Calculated properties

| Crystal | System | Functional | Remark | Lower bound on the base-10 logarithm of the uptake rate on Ru(0001) relative to ZrO₂ at 150 °C | Upper bound of log_10(r_Ru(0001)/r_ZrO₂), r = uptake rate, at 150 °C |
|---|---|---|---|---|---|
| bare Ru(0001) vs. hydroxylated m-ZrO₂(1̄11), σ(μ-OH) = 4.5 nm⁻² | initial uptake of bis(ethylcyclopentadienyl)ruthenium after the inhibitor bis(dimethylamino)dimethylsilane (100 Pa; a layer with a one-molecule gap in each cell wherever it stays), under 10 Pa of precursor | transition-state theory on optB88-vdW//r2SCAN+rVV10 (no better than guessing on published processes) | r2SCAN+rVV10 missed its lab check on sticking probabilities; first steps on ideal surfaces, not a film's selectivity; the limits are for a further step that takes 1 s or no time; this approach missed its lab check on selectivity; uptake on Ru(0001) may be too high; uptake on ZrO2 may be too low | 0.0 | 20.6 |